Within r²SCAN, the point defect Al_B (site 3 of 4) in monoclinic FeCo₂NiB₄ (Pm) (1 of 16 replaced) is found to have an a-axis lattice constant of 3.938 angstrom, a b lattice parameter of 3.121 angstrom, a unit-cell edge length c of 5.146 angstrom, a doped-site bond distance d_avg, averaged over the 9 nearest neighbours of 2.206 angstrom and a change in cell volume per atom of 3.585 %.
Within DFT-LDA, orthorhombic Ba₂PbSrO₄ (Cmmm) (remark: doubtful: the cell and its end members may not have kept one structure) is found to have an enthalpy of mixing ΔH_mix from the Cmmm end members Ba₃SrO₄ and Pb₃SrO₄ of -2.812 meV atom⁻¹.
Re substituting for Ge in Ge2N2O (Cmc21) (25% Re) was studied in DFT-LDA (remark: doubtful: the moment doesn't fit the electron count, so bands are partly filled on this k-mesh), where its net magnetic moment of the simulation cell (spin only) equals 0.828 Bohr magnetons and its largest local magnetic moment (spin contribution) equals 0.574 Bohr magnetons.
A two-dimensional (2D) nanosheet of Sn₂HfF₈ was studied in HSE, where its IP equals 7.23 eV.
Within GGA-PBEsol, Ir3CoSi2 (Pmc21) is found to have an a-axis lattice constant of 3.913 angstrom, a b lattice parameter of 7.521 angstrom, a unit-cell edge length c of 5.175 angstrom, a D_calc of 15.09 g/cm^3, an average nearest-neighbor distance ⟨d_NN⟩ of 2.400 angstrom and a minimum atomic pair distance r_min of 2.360 angstrom.
Within r²SCAN, the point defect V_W (q = 0) (site 1 of 3) in tetragonal TaNbW₆ (P4/mmm) (supercell of 32 atoms) is found to have an avg. 1NN radial relaxation around the defect (+ outward, − inward) of -0.014 angstrom and a largest displacement magnitude among host-lattice atoms of 0.014 angstrom.
The point defect In_Cd in rhombohedral CdZn₃Te₄ (R3m) (1 of 4 replaced) was studied in GGA-PBEsol, where its calculated widest gap in the density of states around E_F equals 0.744 eV and its calculated energy of the lowest unoccupied state relative to the highest occupied state equals 0.000 eV.
S substituting for Te in PdTe2 (P-3m1) (1 in 36) was studied in vdW-DF3-opt1 (remark: doubtful: it includes the strain energy of another functional's geometry), where its energy of substitution equals 0.18 eV.
Within r²SCAN, the point defect Zn_Hg in monoclinic Cd₂HgS₃ (Cc) (1 of 6 replaced) is found to have a calculated widest gap in the density of states around E_F of 1.045 eV and a calculated energy of the lowest unoccupied state relative to the highest occupied state of 1.045 eV.
orthorhombic TiAl₂ (010) (Pmmn) (3.7 Å slab) was studied in GGA-PBEsol, where its E_vac − E_F equals 3.85 eV.
monoclinic GaAl₂AsSb₂ (010) (Cm) (8.5 Å slab) was studied in HSEsol, where its calculated minimum vertical band gap equals 1.554 eV.
The point defect Li_V in pyrochlore Y₂V₂O₇ (1 of 8 replaced) was studied in GGA-PBEsol, where its density of states N(E) averaged over approximately E_F ± 0.4 eV equals 0.317 states/eV per atom, its spin polarization P close to the Fermi level equals 82.73 %, its net magnetic moment of the simulation cell (spin only) equals 4 Bohr magnetons and its largest local magnetic moment (spin contribution) equals 0.670 Bohr magnetons.
Within GGA-PBEsol, cubic Ca₂ScTaO₆ (Fm3̄m) is found to have a formation enthalpy of -3.17 eV atom⁻¹.
CsPbAs (R3m) was studied in GGA-PBEsol (remark: doubtful: it relaxed to a cell whose proportions differ from the given one's by over 8%), where its bulk elastic modulus equals 22 GPa.
Within r²SCAN+D3(BJ), monoclinic MoReS₂Se₂ (Pm) is found to have a calculated VBM–CBM gap of 0.00 eV.
tetragonal BaAu₂SnSb (100) (I4̄m2) (7.1 Å slab) was studied in HSE, where its calculated VBM–CBM gap equals 0.00 eV.